Calculated properties

Formula  Space group  Method  Shear modulus [GPa]  Young's modulus [GPa]
Tl3HgNi4O14  R-3m, #166  r2SCAN  97  251
InOsO4  I41md, #109  r2SCAN  68  184
LiCa4AuSi2  I4/mcm  r2SCAN  25  65
TaNb3Be4B4  P-6m2  r2SCAN  225  514
CrFeB8  P21/c, #14  r2SCAN  244  562
Tb2Ru2O7  Fd-3m, #227  r²SCAN+U  100  260
ordered Ge0.625Si0.375O2  P3121, #152  r2SCAN  33  78
W2O5  Pmma, #51  r²SCAN+U  84  222